NbSi₂ in P6₂22, Ni diffusion via vacancies, occupying the Si lattice site, associated with a missing Si atom by PBEsol on r2SCAN geometries (remark: the same calculation in r2SCAN missed its lab check) => activation energy of diffusion at a fixed vacancy concentration 0.85 eV
Zn₂SnO₄ (P₄₁₂₂) doped with 1.5×10^21 cm^-3 Ga on Zn sites (6.25% substitution), neutral dopant in a periodic supercell, site coordinated by 6 O, undoped r2SCAN lattice parameters, site symmetry 2, without SOC by TASK on r2SCAN geometries (remark: not checked against measurements; another form is close in energy, and other methods may prefer it) => number of free electrons per dopant 1
wurtzite GaN in P63mc, Mg on Ga's site next to Sn on Ga's site, charge 0, atom: Mg with 4 N at 2.01 to 2.06 Å, part of the defect by PBEsol ΔSCF on r2SCAN geometries (remark: such values missed their lab check, which had only other elements; the frozen core may make Mg's shifts 10 to 20% too large) => core-level Mg 2p binding-energy shift (relative to Mg on Ga's site at charge -1) 0.43 eV
ZB ZnO containing lanthanum dopants on 12.5% of cation sites and compensating cation vacancies at a site fraction of 6.25%, cell and ions relaxed to zero stress, single Zn₃₉La₆O₄₈ SQS cell by DFT-LDA (remark: the same calculation in HSE06 missed its lab check) => theoretical band gap (counting any defect levels) 1.3 eV